[GGA-PBEsol] ScAgSe₂ in #113: bulk modulus B0 = 68 GPa
[GGA-PBEsol] Li₂RhO₂F in #164: bulk modulus B0 = 104 GPa
[PET-OMat-S (machine-learned potential)] InCu₃S₂ in #12: bulk modulus B0 = 39 GPa
[GGA-PBEsol] BaInGeH in #156: bulk modulus B0 = 43 GPa
[HSE] TiRhSi in #194: bulk modulus B0 = 210 GPa
[GGA-PBEsol] NbPd in #51: bulk modulus B0 = 213 GPa
[GGA-PBEsol] Sr₃In₂O₅Se in #123: bulk modulus B0 = 85 GPa
[MACE-MPA-0 (machine-learned potential)] TiNbSi₄C₆ in #25: bulk modulus B0 = 186 GPa
[GGA-PBEsol] Zn₂InSb₂ in #164: bulk modulus B0 = 49 GPa
[PET-OMAD-S (machine-learned potential)] MgCd₇SSe₇ in #156: bulk modulus B0 = 51 GPa
[GGA-PBEsol] Rh₃Sb in #194: bulk modulus B0 = 234 GPa
[CAM-B3LYP] Mg₂GeSiAs₄ in #82: bulk modulus B0 = 66 GPa
[PET-MAD-S 1.6+D3(BJ) (machine-learned potential)] SiTeS₄ in #10: bulk modulus B0 = 36 GPa
[SevenNet-l3i5 (machine-learned potential)] BaSr₃Cu₄Sb₄ in #12: bulk modulus B0 = 46 GPa
[GGA-PBEsol] CsK₂TlCl₄ in #10: bulk modulus B0 = 18 GPa
[MACE-MPA-0 (machine-learned potential)] Eu10MgCd in I4/mmm: bulk modulus B0 = 15 GPa